Al8 Ir2 Ti1 (Immm, no. 71) by r2SCAN -> titanium electric field gradient (V_zz) -3.18 ×10²¹ V/m², asymmetry parameter of the electric field gradient at Ti 0.80, abs(C_Q) for Ti 19.0 MHz, position of the highest-frequency peak in the titanium NQR spectrum 3.79 MHz
Al1 Ga1 Sr3 (Pmmn, no. 59) by r2SCAN -> formation energy from the elements -0.23 eV/atom